{"compound": "ZnHfN₂", "space_group": "No. 156", "method": "DD-r2SCANH with spin-orbit coupling", "calculated Eg [eV]": 3.49}
{"compound": "GaGeSe", "space_group": "No. 166", "method": "r²SCAN", "λ (r2SCAN, 0.05 holes/atom)": 0.336, "logarithmic average phonon frequency ω_log at 0.05 holes per atom in r2SCAN [meV]": 13.9, "superconducting critical temperature Tc at a hole doping of 0.05 per atom (anisotropic theory, r2SCAN) [K]": 0.6, "r2SCAN-calculated critical temperature for superconductivity at a hole doping level of 0.05 per atom [K]": 0.2}
{"compound": "La₂AgZn₃", "space_group": "No. 69", "method": "r²SCAN", "theoretical density [g/cm3]": 6.97, "energy relative to competing phases [meV/atom]": 19, "atomization energy per atom [eV per atom]": 2.88, "Fermi-level density of states [per eV per atom]": 0.77}
{"compound": "BaCa₂MgSi₂O₈", "space_group": "No. 147", "system": "temperature: 300, mass of: Ba, mass: 40.1", "method": "Boltzmann equation in r2SCAN, with Ba's mass set to 40.1", "orientation-averaged phonon thermal conductivity at 300 K from the Boltzmann transport equation using r²SCAN and a modified mass for one element [W/mK]": 4.47, "κ_lat along the lowest-conductivity axis (T = 300 K, BTE, r²SCAN, mass of one atomic species changed) [W/mK]": 4.09, "r2SCAN-BTE phonon thermal conductivity anisotropy factor (highest/lowest direction) at 300 K after changing the atomic mass of one element": 1.28, "isotopically pure average lattice thermal conductivity at 300 K (r2SCAN, BTE, one element's mass changed) [W/mK]": 4.50, "mean fractional linewidth ⟨Γ/ω⟩ at T = 300 K from the phonon BTE (r2SCAN, one element assigned a different mass) [%]": 1.97, "relative coherence contribution to the lattice thermal conductivity at 300 K (BTE, r2SCAN, one element's mass changed) [%]": 10.17}
{"compound": "SrMg₅Al₂ (001) surface", "space_group": "No. 71", "method": "r²SCAN", "surface energy σ [J m-2]": 0.79}
{"compound": "Na₂CuP", "space_group": "No. 63", "method": "DD-r2SCANH with spin-orbit coupling", "DD-r2SCANH minimum direct gap minus fundamental gap [eV]": 0.20}
{"compound": "Sc4Zn3Al", "space_group": "R-3m", "method": "r²SCAN", "magnetic moment [μB/atom]": 0.00}
{"compound": "TaFePd₆", "space_group": "No. 123", "method": "r²SCAN", "atomic volume [Å³ per atom]": 14.8}
{"compound": "double perovskite strontium copper tellurate", "method": "Boltzmann equation in the hybrid HSE06", "remark": "without scattering by spins", "anisotropy factor κ_lat(max)/κ_lat(min) at T = 300 K from the BTE with the HSE06 hybrid functional": 1.28, "smallest eigenvalue of κ_lat (HSE06, phonon BTE, T = 300 K) [W/mK]": 1.76, "κl,avg (HSE06, T = 300 K) [W/mK]": 2.1}
{"compound": "Cd₃Zr₂O₇", "space_group": "No. 36", "method": "Boltzmann equation in r2SCAN", "fractional contribution of intermode tunnelling to κph at T = 300 K from the phonon Boltzmann equation in r2SCAN [%]": 27.93, "ratio of κL in the most conductive direction to that in the least conductive at 300 K (Boltzmann transport, r²SCAN)": 1.20, "minimum over directions of the r2SCAN lattice thermal conductivity (LTC) at 300 K [W/mK]": 1.90, "r2SCAN BTE mode-averaged phonon linewidth normalized by frequency at 300 K [%]": 3.79, "average lattice thermal conductivity at 300 K from the Boltzmann transport equation with r2SCAN [W/mK]": 2.09}
{"compound": "HfZrC", "space_group": "No. 74", "method": "r²SCAN", "formation enthalpy [eV per atom]": -0.75}
{"compound": "CuGaSiSe₄", "space_group": "No. 82", "method": "DD-RSH-CAM with spin-orbit coupling", "calculated Eg [eV]": 3.09}